Calculated properties

Formula	System	Theory	Result
transition state of the gas-phase reaction Al(CH3CH(CH3)O)(CH3)2 + Si(NH2)4 → Al(CH3)2(NH2) + Si(NH2)3(OCH(CH3)2)	singlet path, step 1 of 2; second reactant: a molecular model of an amino group; surface modeled: silicon nitride	ωB97X-D3(BJ)	d(Al–O) for the bond broken by the reaction 1.84 Å; Mayer bond order for the aluminum–oxygen bond that undergoes cleavage in the reaction 0.64; d(Si–N) for the bond broken by the reaction 1.94 Å; Mayer bond order for the silicon–nitrogen bond that undergoes cleavage in the reaction 0.79; d(Al–N) for the bond formed by the reaction 1.92 Å; Mayer bond order (MBO) of the Al–N bond created during the reaction 0.70
reactant complex of the gas-phase ligand exchange Ni(acac)2 + AlCl3 → Ni(acac)Cl + Al(acac)Cl2	triplet; acac: acetylacetonate	ωB97X-D3(BJ)	d(Al–O) for the bond formed by the reaction 1.80 Å; Mayer bond order (MBO) of the Al–O bond created during the reaction 0.71